DFT results

| crystal | symmetry | method | result |
|---|---|---|---|
| GeSi9C10 | P3m1 | HSE | calculated minimum direct band gap 3.73 eV; ρ 3.54 g/cm^3; formation energy with respect to competing phases 46 meV/atom |
| Mn3Au4O8 | P41212 | r2SCAN+U | ρ 9.45 g/cm^3; formation energy with respect to competing phases 128 meV/atom |